Relaxed structures from a DFT study of interstitial Si in SiC (P63mc); 4H polytype

They can include metastable forms, forms that only their symmetry keeps from distorting, and reference structures, such as a clean host or a free molecule. Many lattices were held, and may come from another functional. Learned potentials proposed many of the starting structures, and made any amorphous part.

A supercell with the defect (80 C and 81 Si atoms, charge +1, net moment 1 μB), relaxed in HSE06:
161
Lattice="-6.1558 10.6622 0 7.6948 -2.6655 -10.0772 -12.3116 -5.3311 0" pbc="T T T"
Si -4.62 -2.644 -10.071
Si 1.556 -2.644 -10.075
Si -6.137 -0.015 -10.07
Si -3.071 0.001 -10.076
Si -3.048 5.328 -10.071
Si -1.549 -2.636 -10.043
Si -4.591 2.642 -10.039
Si 1.522 7.988 -10.048
Si 0.162 -5.259 -9.945
Si -3.227 -5.221 -9.939
Si -7.653 2.478 -9.941
C -6.152 -5.33 -8.194
C -7.691 -2.664 -8.193
C -4.612 -2.66 -8.186
C -1.534 -2.665 -8.172
C 1.541 -2.667 -8.189
C 4.621 -2.666 -8.192
C -9.23 0.003 -8.194
C -6.149 0 -8.186
C -3.078 0.001 -8.187
C -0.003 -0.003 -8.196
C 3.078 -0.001 -8.193
C -10.772 2.664 -8.177
C -4.611 2.667 -8.167
C -1.54 2.666 -8.191
C 1.539 2.665 -8.194
C -3.071 5.333 -8.185
C 0.003 5.332 -8.192
C -3.084 -5.323 -8.128
C -7.69 2.655 -8.129
C -6.143 5.337 -8.13
Si -6.153 -3.551 -7.567
Si -7.69 -0.887 -7.569
Si -4.617 -0.887 -7.552
Si -1.541 -0.884 -7.558
Si 1.534 -0.888 -7.568
Si 4.618 -0.889 -7.568
Si -3.073 1.772 -7.55
Si -0.003 1.774 -7.572
Si 3.078 1.777 -7.571
Si -1.534 4.439 -7.557
Si 1.539 4.443 -7.568
Si -3.074 7.11 -7.556
Si -0.004 7.103 -7.553
Si -4.632 -6.228 -7.536
Si -3.078 -3.532 -7.535
Si 0.002 -3.531 -7.528
Si -9.249 1.766 -7.532
Si -6.135 1.761 -7.535
Si -7.698 4.443 -7.528
Si -4.591 4.434 -7.529
C -7.689 -6.226 -5.68
C -9.236 -3.555 -5.675
C -6.148 -3.561 -5.677
C -10.775 -0.881 -5.679
C -7.698 -0.877 -5.679
C -4.621 -0.889 -5.658
C -1.55 -0.892 -5.666
C 1.527 -0.895 -5.68
C -12.315 1.775 -5.662
C -9.24 1.779 -5.653
C -3.081 1.774 -5.658
C -0.011 1.771 -5.681
C -10.775 4.437 -5.655
C -1.54 4.441 -5.662
C -3.08 7.108 -5.662
C -3.08 -3.552 -5.649
C -6.156 1.776 -5.649
C -7.697 4.441 -5.649
C -4.615 4.441 -5.647
C -6.159 7.109 -5.647
Si -6.154 -5.335 -5.055
Si -7.68 -2.656 -5.088
Si -9.237 0.004 -5.056
Si -0.011 -0.004 -5.063
Si 3.076 -0.018 -5.087
Si 1.523 2.672 -5.084
Si -4.617 -2.664 -5.037
Si -1.541 -2.663 -5.031
Si -6.156 0.001 -5.039
Si -3.082 -0.001 -5.037
Si -10.779 2.663 -5.032
Si -7.696 2.662 -5.03
Si -4.615 2.664 -5.03
Si -1.543 2.664 -5.044
Si -9.237 5.333 -5.031
Si -6.155 5.33 -5.028
Si -3.074 5.333 -5.033
Si -0.002 5.332 -5.044
Si -4.617 7.997 -5.039
Si -1.538 7.995 -5.043
C -9.232 -5.388 -3.209
C -10.817 -2.64 -3.202
C -7.642 -2.636 -3.211
C -12.314 0.007 -3.153
C -9.236 0.016 -3.164
C -0.015 -0.009 -3.168
C -13.843 2.659 -3.151
C -1.549 2.665 -3.152
C -12.297 5.321 -3.163
C -4.605 -2.667 -3.146
C -6.151 0.009 -3.147
C -3.078 -0.001 -3.146
C -10.773 2.665 -3.147
C -7.696 2.664 -3.144
C -4.617 2.667 -3.145
C -9.233 5.331 -3.145
C -6.157 5.327 -3.144
C -3.075 5.333 -3.145
C -7.69 7.996 -3.144
C -4.621 7.988 -3.149
Si -10.778 -4.449 -2.636
Si -7.688 -4.443 -2.64
Si -9.228 -1.769 -2.636
Si -12.33 -1.764 -2.544
Si -6.132 -1.764 -2.544
Si -3.068 -1.776 -2.52
Si -13.847 0.89 -2.518
Si -10.775 0.892 -2.523
Si -7.692 0.888 -2.522
Si -4.612 0.895 -2.52
Si -1.54 0.891 -2.528
Si -15.386 3.529 -2.544
Si -12.308 3.55 -2.521
Si -9.234 3.554 -2.519
Si -6.157 3.552 -2.518
Si -3.082 3.557 -2.52
Si -10.768 6.22 -2.521
Si -7.693 6.219 -2.518
Si -4.618 6.213 -2.52
Si -6.152 8.883 -2.525
Si -9.229 -3.557 -1.159
C -10.746 -4.428 -0.59
C -9.229 -1.788 -0.598
C -6.109 -1.754 -0.636
C -12.353 -1.746 -0.637
C -13.846 0.891 -0.622
C -10.769 0.886 -0.625
C -7.697 0.872 -0.623
C -4.604 0.896 -0.625
C -1.519 0.894 -0.627
C -15.382 3.502 -0.637
C -6.16 3.547 -0.624
C -12.309 3.557 -0.622
C -9.233 3.555 -0.625
C -3.083 3.558 -0.625
C -13.851 6.222 -0.597
C -10.782 6.221 -0.623
C -7.693 6.224 -0.624
C -4.619 6.211 -0.625
C -9.217 8.888 -0.625
C -6.136 8.899 -0.625
Si -15.387 0.002 -0.002
Si -3.07 -0.001 -0.002
Si -7.702 2.662 -0.004
Si -4.619 2.671 -0.003
Si -1.56 2.667 -0.001
Si -9.233 5.329 -0.002
Si -6.16 5.323 -0.004
Si -7.686 7.999 -0.001
Si -4.624 7.974 -0.001
